Calculated properties

[DFT-r2SCAN] Mo, r2SCAN structure: mean Fermi velocity = 9.56 ×10⁵ m/s
[DFT-r2SCAN] c-BAs, H_i defect, neutral, 1 unpaired electron: distance from H to B (the nearest B) = 1.21 Å, distance from H to As (the nearest As) = 1.74 Å, distance from H to As (the 2nd to 4th nearest As) = 2.56 Å
[transition-state theory on optB88-vdW//r2SCAN+rVV10] W(110), with half a layer of O in threefold hollows (2×1), tetrakis(dimethylamido)hafnium adsorbed, 1.13 nm² cell, gas at 10 Pa (remark: not checked against measurements; the adsorbed molecule has a nearly broken bond): log10 of the equilibrium fractional coverage by the intact molecule, ignoring reactions (250 °C) = 0.0
[harmonic transition-state theory on r2SCAN+rVV10//rev-vdW-DF2] the reaction CHCHCHC* → CCHCHC* + H* on N/Ti-terminated TiN(100) (remark: the same calculation in rev-vdW-DF2 missed its lab check on barriers): log10 of the forward rate constant in s⁻¹ (200 °C) = -2.0, log10 of the forward rate constant in s⁻¹ (300 °C) = 0.5, log10 of the forward rate constant in s⁻¹ (400 °C) = 2.3, log10 of the backward rate constant in s⁻¹ (300 °C, per site at unit coverages) = 9.1
[r2SCAN + T-matrix and Boltzmann transport] 4H-SiC (P63mc), Ni_C defect, 4H polytype, quasi-cubic (k) C site, charge +2, Ni relaxed off the site, like an interstitial beside a vacancy, no free-carrier scattering, averaged over directions (remark: this method missed its lab check on dopants that give free carriers; the defect's scattering is probably a little low; rough, as it's largely extrapolated to long waves): lattice thermal conductivity at 300 K (1e21 defects/cm³) = 49.4 W/(m K)
[LAK ΔSCF on r2SCAN geometries] amorphous In-Ga-Zn-O (In:Ga:Zn = 2:1:2), O atom (neighbours Ga at 1.85 Å (which has 4 O), Ga at 1.87 Å (4 O), Zn at 2.09 Å (3 O); 3.16 Å from the defect) at an O vacancy (charge 0; the missing O was bonded to 1 In, 1 Ga and 2 Zn; nearest metals Zn at 1.6 Å, Ga at 1.8 Å, Zn at 1.8 Å, In at 2.9 Å and Zn at 3.4 Å) (remark: not checked against measurements; a learned potential made the glass): core-level O 1s binding-energy shift (relative to its element's mean in the defect-free film) = 0.13 eV
[r2SCAN+rVV10] α-cristobalite SiO2(101) slab bearing 4.9 single silanols (≡Si-OH) per square nanometer of surface, gain peak (mostly the Si-H stretch of SiH2 bonded to two O; the lower in wavenumber of 2 such) in the infrared difference spectrum (after less before, reacting groups only, field normal to the surface, 20 cm-1 line width) of the step O-SiH3* + H2O → O-SiH2(OH)* + H2 (earlier: SiH3(NiPr2) binds at O-H and loses NiPr2 as HNiPr2), 1.6 nm² cell (remark: such values missed their lab check in r2SCAN+rVV10; the product may have lower forms): harmonic wavenumber = 2250 cm-1
[r2SCAN on r2SCAN+rVV10 geometries] porous organosilicate glass (SiCOH) with two methyl groups to three Si (modelled as Si27C18O45H54), reaction Si-O + HF → Si-F + H-O of one molecule with one Si-O bond, at one 1.63 Å bond picked as typical, with the attacked Si bonded to 3 O and 1 C, and the leaving O to 2 Si at an angle of 133° to the bond (remark: not checked against measurements; the glass is a bond-switching model): energy of the molecule beside the bond before it reacts (relative to the free gas and the empty glass) = -0.36 eV
[DFT (LDA)] rutile-phase TiO2 doped substitutionally with 2 La in place of Ti and interstitially with 2 H per 8 formula units, lowest arrangement found, stress-free, space group P-1, the ideal rutile cell's axes a ≤ b, single domain at 0 K and fixed strain (remark: the same calculation in r2SCAN+rVV10 missed its lab check; the rutile cell is probably only metastable; the rutile cell is partly reconstructed; functionals disagree on whether it's polar; undoped rutile TiO2 comes out much too soft): permittivity between fields of ±1 MV/cm (along c) = 69.2, polarization induced by 1 MV/cm (along c) = 6.04 μC/cm², energy density stored at 1 MV/cm (along c) = 2.96 J/cm³
[DFT-r2SCAN] amorphous In-Zn-O with In:Zn = 2:1, Zn atom (neighbours O at 1.91, 1.92 and 2.02 Å; H at 1.74 Å; nearest metal In at 3.12 Å; 1.74 Å from the defect) at an O vacancy holding one H (charge -1; as H on metal; the missing O was bonded to 3 In and 1 Zn; nearest metals Zn at 1.8 Å, In at 1.8 Å, In at 2.2 Å, Zn at 2.9 Å and In at 3.2 Å) (remark: not checked against measurements; a learned potential made the glass; it may ionize in a larger cell; metals trap two of the electrons, and in HSE06 such forms are almost never as stable as charge +1; without the cell's charged background, about 0.2 eV higher per unit of positive charge; with the core hole its sign may differ): initial-state Zn 1s binding-energy shift (relative to its element's mean in the defect-free film) = 0.54 eV, initial-state Zn 1s binding-energy shift (relative to the same atom without the defect) = 0.46 eV
[transition-state theory on r2SCAN+rVV10] amorphous Si3N4 with 4.3 NH2 and 4.3 NH per 100 Å² of surface, reaction [C2H3O2]* + RuCpEt(CO)2 → [C2H3O2]Ru(C5H5)Et(CO)* + CO (RuCpEt(CO)2 = dicarbonyl(cyclopentadienyl)(ethyl)ruthenium) at a full inhibitor layer of acetic acid (bound by AcOH + NH2* → C2H3O2* + NH3; 4.3 per nm²), less one molecule per cell,, 1.16 nm² cell, gas at 10 Pa (remark: not checked against measurements; an unconfirmed saddle; its edge-sharing tetrahedra may be unusually reactive; one patch of a glass that a learned potential made; the slab has a lower form; with estimated vibrations): log10 of the net rate per site in s⁻¹, ignoring competing reactions (150 °C) = -24.1, log10 of the net rate per site in s⁻¹, ignoring competing reactions (250 °C) = -20.0, log10 of the net rate per site in s⁻¹, ignoring competing reactions (350 °C) = -17.3
[PW6B95-D3(BJ)//ωB97X-D3(BJ)] intermediate of the gas-phase ligand exchange Ru(Me-amd)2(CO)2 + AlH3 → RuH(Me-amd)(CO)2 + AlH2(Me-amd), singlet, with both the old and the new bonds; Me-amd: N,N'-dimethylacetamidinate (remark: not checked against measurements): enthalpy at 298 K relative to the separated reactants = -218.3 kJ/mol
[r2SCAN+rVV10] otherwise H-terminated Si(001)-(2×1), reaction Br* + H* → HBr(g) (recombinative desorption) at facing atoms of two dimer rows (Ge-Br and Ge-H), 2.36 nm² cell (remark: not checked against measurements; a state with two lone dangling bonds may have a lower, spin-polarized form): reaction energy (to the separated products) = 2.63 eV
[PBEsol + dilute-defect thermodynamics with r2SCAN vibrations] orthorhombic LuSi (Cmcm), lutetium antisite on the silicon site paired with silicon interstitial, lowest such form found (remark: not checked against measurements): log10 of the equilibrium concentration per lattice site at 400 °C (stoichiometric crystal) = -45.5, log10 of the equilibrium concentration per lattice site at 400 °C (0.2 at.% excess Lu) = -31.6, log10 of the equilibrium concentration per lattice site at 400 °C (0.2 at.% excess Si) = -52.8
[rev-vdW-DF2] reaction Sc(CH3)Cl2* + H* → ScCl2* + CH4* on the Al/Sc-terminated Al3Sc(111) surface (remark: this method puts whole depositions too far uphill): reaction energy (each species adsorbed separately) = 0.03 eV
[HSE06 + transition-state theory with r2SCAN prefactors] an O vacancy in amorphous In-Ga-Zn oxide (In:Ga:Zn = 3:2:1), 174-atom sample no. 2 (remark: a learned potential made the glass; not checked against measurements; the highest saddle's energy is only estimated; corrected for the glass's own relaxation): log10 of the defect's diffusivity in cm²/s (charge +2, at 100 °C) = -19.8, log10 of the defect's diffusivity in cm²/s (charge +2, at 200 °C) = -15.8, log10 of the defect's diffusivity in cm²/s (charge +2, at 300 °C) = -13.2, log10 of the defect's diffusivity in cm²/s (charge +2, at 400 °C) = -11.4